Calculated properties

When the reaction O-[C4H12NSi]* + MoCp2H2 → O-MoH(C5H5)2* + [C4H12NSi]H (MoCp2H2 = bis(cyclopentadienyl)dihydridomolybdenum) at a full inhibitor layer of bis(dimethylamino)dimethylsilane (bound by SiMe2(NMe2)2 + H* → SiC4H12N* + C2H7N; 2.1 per nm²), less one molecule per cell, on a-SiO2 (4.1 OH/nm²) (cell footprint 1.45 nm², gas pressure set to 10 Pa) is calculated with transition-state theory on optB88-vdW//r²SCAN+rVV10 (remark: not checked against measurements; an unconfirmed saddle; one patch of a glass that a learned potential made; the reference layer relaxed to a lower form; the slab has a lower form; with estimated vibrations), the log10 of the net rate per site in s⁻¹, ignoring competing reactions (150 °C) is -22.5, the log10 of the net rate per site in s⁻¹, ignoring competing reactions (250 °C) is -18.3 and the log10 of the net rate per site in s⁻¹, ignoring competing reactions (350 °C) is -15.4.